Relaxed structures from a DFT study of these cases:
- the reaction Cu* + Br* + Hhfac(g) → Cu(hfac)* + HBr(g) at a top Cu atom (originally bonded to 3 Br) on CuBr(110)
- the reaction Cu(hfac)* → Cu vacancy + Cu(hfac)(g) at a top Cu atom (originally bonded to 3 Br) on CuBr(110)
- the reaction Cu* + Br* → Cu vacancy + CuBr(g) at a top Cu atom (originally bonded to 3 Br) on CuBr(110)
- the reaction Cu* + Br* + Hhfac(g) → Cu vacancy + Cu(hfac)(g) + HBr(g) at a top Cu atom (originally bonded to 3 Br) on CuBr(110)
- the vacancy left by removing a top Cu atom (originally bonded to 3 Br) and 1 Br on CuBr(110)
- the etch reaction CuBr(s) + Hhfac(g) → Cu(hfac)(g) + HBr(g) of bulk CuBr (F-43m)
- a top Cu atom (originally bonded to 3 Br) carrying 1 hfac (the surface has 1 Br fewer) on CuBr(110)

They can include metastable forms and reference structures, such as a clean host or a free molecule. Learned potentials proposed many of the starting structures, and made any amorphous part.

A slab (Br39C5Cu40F6HO2), relaxed in r2SCAN+rVV10 with the first 32 atoms held:
93
Lattice="13.7545 0 0 -4.5849 12.9679 0 0 0 27.5" pbc="T T F"
Br 12.509 0.682 6.001
Br 8.112 4.188 6
Br 3.34 7.166 6
Br -1.058 10.672 6
Br 5.654 1.017 6.257
Br 0.927 4.056 6.256
Br 10.239 7.501 6.258
Br 5.511 10.54 6.257
Cu -0.863 2.715 7.127
Cu 6.324 3.15 7.13
Cu 3.722 9.199 7.128
Cu -2.846 9.634 7.13
Cu 1.683 6.084 7.401
Cu 8.579 6.111 7.401
Cu -0.591 12.595 7.401
Cu 6.267 12.568 7.402
Cu 2.363 3.638 8.086
Cu 11.112 6.285 8.086
Cu 6.948 10.123 8.087
Cu 1.942 12.769 8.086
Cu 13.3 0.206 8.176
Br 8.934 0.932 8.152
Br 2.099 0.992 8.151
Cu 8.824 3.6 8.175
Cu 4.132 6.69 8.175
Br -0.235 7.415 8.151
Br 6.684 7.476 8.151
Cu -0.346 10.084 8.175
Br 11.373 3.94 8.522
Br 4.661 4.174 8.522
Br 2.203 10.424 8.522
Br 9.246 10.658 8.523
Cu 10.438 0.048 9.79
Cu 7.904 6.257 9.795
Cu 3.394 0.033 9.904
Cu 1.149 6.546 9.876
Br 1.127 4.099 10.219
Br 10.216 7.267 10.211
Br 5.708 10.57 10.238
Br 5.669 0.806 10.292
Br 12.615 0.876 10.44
Br 8.058 3.966 10.425
Br 3.392 7.371 10.357
Br -1.215 10.569 10.36
Cu 5.762 3.219 10.686
Cu -1.141 3.379 10.702
Cu 10.304 9.653 10.701
Cu 3.441 9.824 10.751
Br 9.092 0.639 11.918
Br 2.175 0.91 12.05
Br 6.962 7.243 12.031
Br -0.107 7.198 12.065
Br 4.366 4.28 12.342
Cu 1.979 3.484 12.395
Cu 11.054 6.778 12.387
Cu 6.221 9.53 12.385
Br 8.916 10.482 12.446
Br 2.009 10.714 12.444
Br 11.185 4.151 12.458
Cu 4.643 7.047 12.533
Cu -0.328 9.588 12.468
Cu 9.159 12.91 12.513
Cu 6.754 0.544 12.557
Cu -0.386 3.978 13.125
Cu 6.138 2.9 13.239
Cu -2.876 9.259 13.202
Cu 3.848 9.371 13.266
Cu 1.326 5.865 13.428
Cu 8.54 2.308 13.547
Cu 8.661 6.322 13.474
Cu -0.931 12.738 13.497
Cu 6.09 12.75 13.509
O 12.545 0.403 14.067
Br 3.125 7.288 14.323
Br 7.727 4.319 14.425
Br -1.245 10.586 14.416
Br 5.624 10.589 14.42
Br 5.466 0.927 14.501
Br 10.451 7.312 14.618
O 10.124 1.571 14.667
Br 1.286 3.83 14.705
F 1.361 0.508 15.175
C 12.75 0.599 15.314
F 9.478 11.657 15.71
C 10.592 1.618 15.838
C 0.303 0.024 15.858
C 11.87 1.19 16.211
F 8.401 1.885 16.69
C 9.68 2.195 16.927
F 9.788 3.536 16.951
F 0.501 0.299 17.149
H 12.157 1.256 17.248
F 9.995 1.745 18.149

A slab (Br39C5Cu40F6HO2), relaxed in r2SCAN+rVV10 with the first 32 atoms held:
93
Lattice="13.7545 0 0 -4.5849 12.9679 0 0 0 27.5" pbc="T T F"
Br 12.509 0.682 6.001
Br 8.112 4.188 6
Br 3.34 7.166 6
Br -1.058 10.672 6
Br 5.654 1.017 6.257
Br 0.927 4.056 6.256
Br 10.239 7.501 6.258
Br 5.511 10.54 6.257
Cu -0.863 2.715 7.127
Cu 6.324 3.15 7.13
Cu 3.722 9.199 7.128
Cu -2.846 9.634 7.13
Cu 1.683 6.084 7.401
Cu 8.579 6.111 7.401
Cu -0.591 12.595 7.401
Cu 6.267 12.568 7.402
Cu 2.363 3.638 8.086
Cu 11.112 6.285 8.086
Cu 6.948 10.123 8.087
Cu 1.942 12.769 8.086
Cu 13.3 0.206 8.176
Br 8.934 0.932 8.152
Br 2.099 0.992 8.151
Cu 8.824 3.6 8.175
Cu 4.132 6.69 8.175
Br -0.235 7.415 8.151
Br 6.684 7.476 8.151
Cu -0.346 10.084 8.175
Br 11.373 3.94 8.522
Br 4.661 4.174 8.522
Br 2.203 10.424 8.522
Br 9.246 10.658 8.523
Cu 7.976 6.421 9.841
Cu 3.43 0.019 9.857
Cu 10.336 0.087 9.877
Cu 1.08 6.454 9.871
Br 1.086 4.067 10.239
Br 10.252 7.306 10.239
Br 5.698 0.818 10.266
Br 3.312 7.416 10.307
Br -1.226 10.571 10.344
Br 5.77 10.588 10.28
Br 12.597 0.841 10.383
Br 7.978 4.056 10.372
Cu -1.143 3.25 10.83
Cu 5.705 3.215 10.761
Cu 10.269 9.684 10.841
Cu 3.55 9.965 10.886
Br 6.831 7.263 12.035
Br 9.227 0.728 12.101
Br 2.358 0.823 12.057
Br -0.086 7.222 12.074
Br 4.225 4.278 12.334
Cu 6.903 1.109 12.415
Cu 1.465 3.025 12.443
Br 11.119 4.244 12.412
Cu 4.346 6.765 12.436
Cu -1.37 9.245 12.449
Cu 5.466 9.208 12.432
Br 1.815 10.682 12.408
Br 8.883 10.78 12.41
Cu 11.08 6.845 12.466
Cu 8.705 3.003 12.646
Cu 0.082 0.67 12.695
Cu 3.015 8.775 13.104
Cu 6.164 3.297 13.326
Cu 10.04 8.997 13.343
Cu 3.985 11.094 13.3
Cu -0.832 2.974 13.437
Cu 1.678 6.544 13.52
Cu 8.646 6.71 13.485
Cu -0.758 12.664 13.67
O 5.695 10.425 14.041
Br 12.332 0.921 14.432
Br 5.535 1.139 14.358
Br 0.988 4.34 14.358
Br 7.941 4.463 14.364
Br -1.422 10.569 14.391
Br 3.589 7.23 14.745
Br 10.535 7.232 14.809
O 3.682 12.298 14.871
F 7.041 8.431 15.133
C 5.997 10.55 15.278
F 8.319 10.131 15.574
C 7.1 9.611 15.782
C 4.417 12.325 15.874
C 5.487 11.461 16.178
F 8.616 1.647 16.28
C 8.631 0.455 16.889
F 6.986 9.359 17.088
H 5.934 11.516 17.159
F 7.409 0.227 17.389
F 9.49 0.525 17.916

A slab (Br39C5Cu40F6HO2), relaxed in r2SCAN+rVV10 with the first 32 atoms held:
93
Lattice="13.7545 0 0 -4.5849 12.9679 0 0 0 27.5" pbc="T T F"
Br 12.509 0.682 6.001
Br 8.112 4.188 6
Br 3.34 7.166 6
Br -1.058 10.672 6
Br 5.654 1.017 6.257
Br 0.927 4.056 6.256
Br 10.239 7.501 6.258
Br 5.511 10.54 6.257
Cu -0.863 2.715 7.127
Cu 6.324 3.15 7.13
Cu 3.722 9.199 7.128
Cu -2.846 9.634 7.13
Cu 1.683 6.084 7.401
Cu 8.579 6.111 7.401
Cu -0.591 12.595 7.401
Cu 6.267 12.568 7.402
Cu 2.363 3.638 8.086
Cu 11.112 6.285 8.086
Cu 6.948 10.123 8.087
Cu 1.942 12.769 8.086
Cu 13.3 0.206 8.176
Br 8.934 0.932 8.152
Br 2.099 0.992 8.151
Cu 8.824 3.6 8.175
Cu 4.132 6.69 8.175
Br -0.235 7.415 8.151
Br 6.684 7.476 8.151
Cu -0.346 10.084 8.175
Br 11.373 3.94 8.522
Br 4.661 4.174 8.522
Br 2.203 10.424 8.522
Br 9.246 10.658 8.523
Cu 7.873 6.251 9.808
Cu 10.288 0.002 9.852
Cu 3.484 0.132 9.878
Cu 1.134 6.503 9.862
Br 1.058 4.066 10.244
Br 10.192 7.321 10.185
Br 5.706 10.549 10.239
Br 5.751 0.829 10.286
Br -1.24 10.639 10.327
Br 12.561 0.817 10.393
Br 8.072 3.972 10.436
Br 3.371 7.342 10.353
Cu 5.761 3.236 10.691
Cu 12.506 3.202 10.792
Cu 10.304 9.677 10.788
Cu 3.505 9.743 10.884
Br 2.326 0.941 12.049
Br 6.916 7.298 12.007
Br 9.24 0.599 12.103
Br 0.029 7.376 12.07
Br 4.388 4.337 12.336
Cu -2.388 7.641 12.259
Cu 0.144 0.046 12.394
Cu 2.036 3.577 12.396
Br 11.174 4.449 12.374
Cu 5.963 9.517 12.436
Br 8.862 10.664 12.421
Br 1.984 10.759 12.421
Cu -0.438 9.915 12.495
Cu 6.901 0.574 12.556
Cu 4.589 7.204 12.561
Cu -0.336 4.124 13.005
Cu 11.742 2.316 13.173
Cu 6.08 2.872 13.248
Cu -2.877 9.841 13.341
Cu 8.526 2.399 13.438
Cu -1.032 12.416 13.441
Cu 1.325 5.947 13.482
Cu 3.691 9.45 13.494
Cu 8.437 6.316 13.596
O 12.858 0.907 13.953
Br 5.373 0.845 14.35
Br 3.125 7.275 14.421
Br 10.283 7.512 14.365
Br 7.64 4.291 14.513
Br 5.551 10.526 14.494
O 10.304 2.087 14.649
Br 1.258 3.869 14.683
Br -1.075 10.458 14.748
F 1.355 0.299 15.205
C 12.756 0.56 15.181
F 9.327 11.486 15.54
C 10.51 1.422 15.698
C -4.361 12.808 15.767
C 11.675 0.728 16.03
F 8.202 1.164 16.103
C 9.361 1.453 16.715
H 11.744 0.301 17.018
F 0.325 0.018 17.087
F 9.251 2.678 17.247
F 9.529 0.581 17.714

A slab (Br39C5Cu40F6HO2), relaxed in r2SCAN+rVV10 with the first 32 atoms held:
93
Lattice="13.7545 0 0 -4.5849 12.9679 0 0 0 27.5" pbc="T T F"
Br 12.509 0.682 6.001
Br 8.112 4.188 6
Br 3.34 7.166 6
Br -1.058 10.672 6
Br 5.654 1.017 6.257
Br 0.927 4.056 6.256
Br 10.239 7.501 6.258
Br 5.511 10.54 6.257
Cu -0.863 2.715 7.127
Cu 6.324 3.15 7.13
Cu 3.722 9.199 7.128
Cu -2.846 9.634 7.13
Cu 1.683 6.084 7.401
Cu 8.579 6.111 7.401
Cu -0.591 12.595 7.401
Cu 6.267 12.568 7.402
Cu 2.363 3.638 8.086
Cu 11.112 6.285 8.086
Cu 6.948 10.123 8.087
Cu 1.942 12.769 8.086
Cu 13.3 0.206 8.176
Br 8.934 0.932 8.152
Br 2.099 0.992 8.151
Cu 8.824 3.6 8.175
Cu 4.132 6.69 8.175
Br -0.235 7.415 8.151
Br 6.684 7.476 8.151
Cu -0.346 10.084 8.175
Br 11.373 3.94 8.522
Br 4.661 4.174 8.522
Br 2.203 10.424 8.522
Br 9.246 10.658 8.523
Cu 7.989 6.411 9.832
Cu 5.723 12.945 9.845
Cu 1.155 6.555 9.877
Cu -1.19 12.925 9.856
Br 5.655 0.831 10.239
Br 1.107 4.107 10.212
Br 10.261 7.31 10.224
Br 5.718 10.536 10.267
Br 12.565 0.792 10.425
Br 7.985 4.04 10.379
Br 3.4 7.366 10.358
Br -1.24 10.537 10.359
Cu 5.681 3.227 10.742
Cu 3.44 9.828 10.749
Cu 10.208 9.712 10.764
Cu -1.068 3.186 10.859
Br 9.012 0.624 11.972
Br 2.336 0.925 12.025
Br -0.117 7.184 12.066
Br 7.011 7.305 12.059
Cu 1.918 3.393 12.408
Br 4.291 4.296 12.376
Cu 11.038 6.863 12.427
Br 1.979 10.717 12.421
Cu 6.479 0.432 12.481
Br 11.207 4.175 12.479
Cu 4.71 7.324 12.533
Cu -0.406 9.538 12.496
Cu 6.45 9.652 12.486
Br 8.889 10.626 12.484
Cu 0.021 1.378 12.606
Cu 8.346 2.76 12.613
Cu -0.387 3.848 13.222
Cu 5.928 2.819 13.275
Cu -2.986 9.346 13.255
Cu 3.972 9.603 13.262
Cu 1.345 5.922 13.445
Cu 8.664 6.322 13.547
Cu -0.683 12.859 13.517
Cu 10.549 0.069 13.778
O 12.606 0.767 14.068
Br 7.745 4.251 14.29
Br 3.134 7.441 14.257
Br -1.26 10.688 14.362
Br 5.688 10.781 14.452
Br 5.69 0.901 14.678
Br 10.443 7.367 14.653
Br 1.333 3.954 14.762
O 10.128 1.69 14.902
F 1.466 0.628 15.04
C 12.874 0.922 15.32
F 9.466 11.897 15.705
C 0.413 0.262 15.801
C 10.747 1.925 15.957
C 12.069 1.53 16.258
F 10.073 4.041 16.742
F 8.685 2.397 17.036
C 9.977 2.726 17.021
F 0.718 0.56 17.068
H 12.433 1.645 17.266
F 10.468 2.543 18.258
